We ran r2SCAN+rVV10 with HSE06 band edges on a barium zinc fluoride (010) (Cmc21)/barium stannate (100) (Pm-3m) stack, fit 3 and found that its valence-band offset (BaZnF4 minus BaSnO3) is -1.57 eV and its conduction-band offset (BaZnF4 minus BaSnO3) is 3.01 eV.
When a silica(101) (P41212)/tantalum pentoxide (100) (C2/c) stack is calculated with r2SCAN+rVV10 with HSE06 band edges, the valence-band offset (SiO2 minus Ta2O5) is -0.495 eV and the conduction-band offset (SiO2 minus Ta2O5) is 2.37 eV. As measured, the interface of SiO2 with Ta2O5 has a conduction band offset of 3.1 eV (in size, film).
When a SrTiN2(001) (P4/nmm)/molybdenum diselenide (0001) (P63/mmc) stack is calculated with r2SCAN+rVV10 with HSE06 band edges, the valence-band offset (SrTiN2 minus MoSe2) is 0.549 eV and the conduction-band offset (SrTiN2 minus MoSe2) is 1.06 eV.
We ran r2SCAN+rVV10 with HSE06 band edges on P212121 BaSiO3(001) on P63/mmc MoTe2(0001) and found that its valence-band offset (BaSiO3 minus MoTe2) is -1.42 eV and its conduction-band offset (BaSiO3 minus MoTe2) is 3.83 eV.
When a lithium chloride (100) (Fm-3m)/AlGaN2(010) (Pmc21) [wurtzite (10-10)] stack is calculated with r2SCAN+rVV10 with HSE06 band edges, the valence-band offset (LiCl minus AlGaN2) is -1.91 eV and the conduction-band offset (LiCl minus AlGaN2) is 1.59 eV.
When a germanium telluride (100) (Fm-3m)/barium oxide (100) (Fm-3m) stack is calculated with r2SCAN+rVV10 with HSE06 band edges, the valence-band offset (GeTe minus BaO) is 1.96 eV and the conduction-band offset (GeTe minus BaO) is -0.984 eV.
When Fm-3m RbCl(100) on I4/mmm Ca4Sb2O(001) is calculated with r2SCAN+rVV10 with HSE06 band edges, the valence-band offset (RbCl minus Ca4Sb2O) is -4.79 eV and the conduction-band offset (RbCl minus Ca4Sb2O) is 0.133 eV.
We ran r2SCAN+rVV10 with HSE06 band edges on a Bi2GeO5(100) (Cmc21)/magnesium silicide (111) (Fm-3m) stack and found that its valence-band offset (Bi2GeO5 minus Mg2Si) is -3.13 eV and its conduction-band offset (Bi2GeO5 minus Mg2Si) is -0.139 eV.
When a potassium bromide (110) (Fm-3m)/potassium peroxide (110) (Cmce) stack, fit 2 is calculated with r2SCAN+rVV10 with HSE06 band edges, the valence-band offset (KBr minus KO) is -2.07 eV and the conduction-band offset (KBr minus KO) is -0.788 eV.
We ran r2SCAN+rVV10 with HSE06 band edges on a lanthanum fluorosulfide (001) (P4/nmm)/magnesium oxide (100) (Fm-3m) stack and found that its valence-band offset (LaSF minus MgO) is -0.459 eV and its conduction-band offset (LaSF minus MgO) is -4.80 eV.
When a cadmium bromide (0001) (P63mc) [4H polytype]/magnesium bromide (0001) (P-3m1) stack is calculated with r2SCAN+rVV10 with HSE06 band edges, the valence-band offset (CdBr2 minus MgBr2) is 0.103 eV and the conduction-band offset (CdBr2 minus MgBr2) is -1.47 eV.
We ran r2SCAN+rVV10 with HSE06 band edges on a gold(I) bromide (001) (P42/ncm)/copper indium diselenide (110) (I-42d) stack and found that its valence-band offset (AuBr minus CuInSe2) is -0.293 eV and its conduction-band offset (AuBr minus CuInSe2) is 1.47 eV.